DFT results

CoSi2, densely packed step exposing a triangular microfacet (step B) on the (111) facet, fluorite structure, unreconstructed, terraces terminated by a complete Si-Co-Si trilayer, single-layer step, from vicinal (331) with terrace width 7.6 Å, third most stable edge termination in PBEsol at mid-range chemical potentials, lowest-coordinated atom 4-fold Co, Si deficit of 1 per period relative to bulk plus terraces by LDA on rescaled PBEsol geometries (remark: such dipoles came out smaller than the few measured ones) → step dipole moment per repeat unit (positive when it reduces the work function) 0.331 D
W (No. 229), step edge parallel to [1-11] between (110) terraces, obtained from the unreconstructed stepped (6 5 -1) surface with single-layer steps and 14.2 Å terraces by RPBE on rescaled PBEsol geometries (remark: such dipoles came out smaller than the few measured ones) → step dipole moment per repeat unit (positive when it reduces the work function) 0.152 D
TiN (No. 225), close-packed B-type step (triangular microfacet) on the N-terminated (111) surface, stepped (221) surface, 8.6 Å terraces separated by unreconstructed monolayer-high steps, edge termination favored by PBEsol at the middle of the chemical potential range, least coordinated site N with 3 neighbors, 0.67 N atoms per period short of the bulk-plus-terrace count by DFT-PBEsol (remark: such dipoles came out smaller than the few measured ones) → step dipole moment per repeat unit (positive when it reduces the work function) 1.524 D
Rh (No. 225), loosely packed step along the [11-2] direction on the (111) facet, obtained from the unreconstructed stepped (132) surface with single-layer steps and 5.3 Å terraces by DFT-PBEsol (remark: such dipoles came out smaller than the few measured ones) → step dipole moment per repeat unit (positive when it reduces the work function) 0.339 D
NiAl (No. 221), step running parallel to [011] on Al-terminated (100) terraces, unreconstructed, one layer high, from the vicinal (5 -1 1) surface with terraces 10.1 Å wide, third lowest-energy edge termination in PBEsol at midway chemical potentials, whose least coordinated atom is Al with 4 neighbours, with 1 more Al atom per period than the crystal and its terraces would have by r²SCAN+rVV10 on rescaled PBEsol geometries (remark: run without spin, though a magnetic state lies lower; such dipoles came out smaller than the few measured ones) → step dipole moment per repeat unit (positive when it reduces the work function) -0.224 D
RuAl (No. 221), step edge parallel to [1-10] between (110) terraces, single-height unreconstructed steps separated by 8.9 Å terraces on (3 3 -1), edge termination ranked second in stability by PBEsol at the centre of the chemical potential window, lowest coordination number 7 on Ru, 0.5 Al atoms missing per period with respect to bulk and terraces by LDA on rescaled PBEsol geometries (remark: such dipoles came out smaller than the few measured ones) → step dipole moment per repeat unit (positive when it reduces the work function) -0.012 D
MoSi2, step edge parallel to [1-11] between (110) terraces, C11b structure, unreconstructed, one layer high, from the vicinal (2 1 -1) surface with terraces 5.9 Å wide, second lowest-energy edge termination in PBEsol at midway chemical potentials, whose least coordinated atom is Si with 5 neighbours, with 1 more Si atom per period than the crystal and its terraces would have by LDA on rescaled PBEsol geometries (remark: such dipoles came out smaller than the few measured ones) → step dipole moment per repeat unit (positive when it reduces the work function) -0.565 D
Cu (Fm-3m), B step (close-packed, with a triangular microfacet) on the (111) surface, unreconstructed, one layer high, from the vicinal (775) surface with terraces 13.8 Å wide by LDA on rescaled PBEsol geometries (remark: such dipoles came out smaller than the few measured ones) → step dipole moment per repeat unit (positive when it reduces the work function) 0.131 D
Ag (No. 225), densely packed step exposing a triangular microfacet (step B) on the (111) facet, obtained from the unreconstructed stepped (775) surface with single-layer steps and 15.7 Å terraces by DFT-PBEsol (remark: such dipoles came out smaller than the few measured ones) → step dipole moment per repeat unit (positive when it reduces the work function) 0.118 D
Ru (P63/mmc), step along [0001] on the (10-10) surface, unreconstructed, terrace ending in a close pair of planes, one layer high, from the vicinal (4-1-30) surface with terraces 9.4 Å wide, lowest-energy edge termination in PBEsol, whose least coordinated atom is Ru with 7 neighbours by DFT-PBEsol (remark: such dipoles came out smaller than the few measured ones) → step dipole moment per repeat unit (positive when it reduces the work function) 0.227 D
Mo (No. 229), step edge parallel to [-111] between (211) terraces, obtained from the unreconstructed stepped (734) surface with single-layer steps and 15.5 Å terraces by LDA on rescaled PBEsol geometries (remark: such dipoles came out smaller than the few measured ones) → step dipole moment per repeat unit (positive when it reduces the work function) -0.045 D
Co (No. 194), alternating A- and B-type close-packed steps on the (0001) surface, stepped (01-14) face without reconstruction, monolayer steps, 4.2 Å terrace width, two alternating step edges averaged by RPBE on rescaled PBEsol geometries (remark: such dipoles came out smaller than the few measured ones) → step dipole moment per repeat unit (positive when it reduces the work function) 0.152 D
WSi2, step along [001] on the (110) surface, C11b structure, unreconstructed, one layer high, from the vicinal (530) surface with terraces 9.1 Å wide by DFT-PBEsol (remark: such dipoles came out smaller than the few measured ones) → step dipole moment per repeat unit (positive when it reduces the work function) -0.481 D
Al (Fm-3m), B step (close-packed, with a triangular microfacet) on the (111) surface, unreconstructed, one layer high, from the vicinal (553) surface with terraces 10.7 Å wide by DFT-PBEsol (remark: such dipoles came out smaller than the few measured ones) → step dipole moment per repeat unit (positive when it reduces the work function) -0.002 D
Ir (No. 225), loosely packed step along the [11-2] direction on the (111) facet, obtained from the unreconstructed stepped (354) surface with single-layer steps and 10.8 Å terraces by LDA on rescaled PBEsol geometries (remark: such dipoles came out smaller than the few measured ones) → step dipole moment per repeat unit (positive when it reduces the work function) 0.353 D
Ta (No. 229), step edge parallel to [001] between (110) terraces, obtained from the unreconstructed stepped (320) surface with single-layer steps and 11.6 Å terraces by LDA on rescaled PBEsol geometries (remark: such dipoles came out smaller than the few measured ones) → step dipole moment per repeat unit (positive when it reduces the work function) 0.422 D